Computed values

fully oxygen-covered TiN(111), with the O adatoms extending the N sublattice and a third of them carrying H, surface Ti atom (bonded to 3 O, and to 2 O of the adsorbate; 0.9 Å above the adsorbate-free surface's top heavy atom; one of 2 alike) beside intact adsorbed RuO4, adsorption density 1.08 nm⁻² | RPBE ΔSCF on r2SCAN+rVV10 geometries (remark: its lab check passed, but had no case like this; an idealized termination; partly dissociated, with a bond stretched by over 18%; its calibration, in a metal, may not carry over; a bond of the surface opens) | Fermi-referenced Ti 2p3/2 XPS binding energy calibrated to a single measured peak 455.71 eV
bare C54-TiSi2(001), surface Ti atom (bonded to 7 Si, and to O of the adsorbate; 0.1 Å below the adsorbate-free surface's top heavy atom) beside reacted NO (split into N (on Si and Ti) and O (on Si and Ti)), coverage 0.64 per nm² | PBEsol ΔSCF on r2SCAN+rVV10 geometries (remark: its lab check passed, but had no case like this; the thin slab distorts; the surface is metastable, as it has a lower form; its calibration, in a metal, may not carry over; other products may be lower) | Fermi-referenced Ti 2p3/2 XPS binding energy calibrated to a single measured peak 453.75 eV